Calculated properties

Sr substituting for Ba (next to 6 Ba, 3 Pt and 4 Si) in Ba2PtSi [Amm2] (1 in 16) was studied in DFT-r2SCAN, where its substitutional energy equals 0.00 eV.
Substitutional W on the Mo site (WMo) in Ta5Mo [P-3m1] (1/6 substitution) was studied in DFT-HSE06, where its substitutional energy equals 0.18 eV.